Computed values

hydrogenated amorphous SiCN with 21 atomic percent hydrogen (simulated as Si46N32C26H28), one HCl molecule, at one cell's bottleneck, in a ring of 10 Si, 6 C and 4 N atoms, centred 1.77 Å from the nearest atom of the undisturbed glass, closest contact H to H 1.42 Å by r2SCAN on r2SCAN+rVV10 geometries (remark: not checked against measurements; the glass is a bond-switching model; for the intact gas, which may also react with the glass; counted from a lower form of the glass) => migration barrier from the lowest-energy site to the highest saddle point on the most favorable path through the glass 1.48 eV
Ta(CH3)3Cl2* + H* → Ta(CH3)2Cl2* + CH4* on Al-terminated Al3Ta(110) with a H precoverage of 17.2 per nm², supercell area of 1.4 nm² by RPBE//rev-vdW-DF2 (remark: the surface itself rearranges; the layer rearranges into a higher form than its reference, and a lower one may exist; the barrier may be too high, as the path starts above the reactants' lowest state; the search may have missed a lower arrangement of the layer; may include a further rebuilding of the surface) => activation barrier with respect to the separately adsorbed reactants 2.25 eV
clean Al(110) + 1.1 Br/nm², recoil ejection of AlBr from the surface, 2.765 eV center-of-mass recoil of AlBr along the outward normal, with its Al atom 2.32 Å below the highest atom and 7 Al-Al bonds to the substrate, cell area 0.90 nm², T = 0 K, one trajectory by r2SCAN molecular dynamics => change in AlBr height from 0 to 23.44 fs 0.51 Å, change in AlBr height from 0 to 50.71 fs 1.04 Å, change in AlBr height from 0 to 81.88 fs 1.53 Å, change in AlBr height from 0 to 120.84 fs 2.02 Å, change in AlBr height from 0 to 171.48 fs 2.50 Å
reaction Ir(CH2CHCHCH2)(Cp)* → Ir(CH2CHCHCH)(Cp)* + H* on Ir(100) by r2SCAN+rVV10//rev-vdW-DF2 (remark: this method puts whole depositions too far uphill) => surface reaction energy ΔE, each adsorbate in its own cell -4.10 eV
amorphous In-Ga-Zn oxide (In:Ga:Zn = 4:1:1), In atom (bonded to 6 O at 2.05 to 2.46 Å), defect-free, quenched sample 6 by LAK on r2SCAN geometries (remark: such values missed their lab check, which had only other elements; a learned potential made the glass) => ¹¹⁵In quadrupolar coupling constant C_Q 215 MHz
amorphous ternary oxide containing indium and gallium in a mole ratio of 1 to 5, 108 O atoms, no defects, quench #7 by LAK on r2SCAN geometries (remark: such values missed their lab check; a learned potential made the glass) => mean absolute ¹⁷O quadrupolar coupling constant C_Q over all sites 4.49 MHz, mean absolute ¹⁷O quadrupolar coupling constant C_Q over the 89 sites coordinated by 3 metal atoms 4.86 MHz, mean absolute ¹⁷O quadrupolar coupling constant C_Q over the 19 sites coordinated by 4 metal atoms 2.77 MHz
corundum (Al2O3), F_O-F_O associate, charge +1, spin 1/2, about C2 symmetry, nucleus: O with 4 Al at 1.80 to 1.99 Å, 1.8 Å from the atom with the most spin, mean of 2 alike, the lower in isotropic coupling's size of 2 such by r2SCAN on HSE06 geometries (remark: this charge is never the stable one; in a test radical the isotropic part was over 25% off the all-electron value) => ¹⁷O Fermi contact term -8.69 MHz, axial component of the ¹⁷O hyperfine tensor, (A∥ − A_iso)/2 -0.90 MHz
N3Ta4 (I4/mmm, tetragonal), point defect C_i, lowest-energy site, C coordinated by 6 Ta, C from CH4 with H2 released by RPBE on rescaled r2SCAN geometries (remark: not checked against measurements) => heat of solution without zero-point correction 1.07 eV, solution energy including r2SCAN zero-point energy 0.54 eV